Computed values

Task: estimate the r²SCAN+rVV10 result for the m-HfO2(101) surface (P21/c phase) (with water at a chemical potential of -1.5 eV from a free molecule's energy at 0 K, lowest termination found) (remark: this method missed its lab check).
Answer: surface energy 1.65 J/m²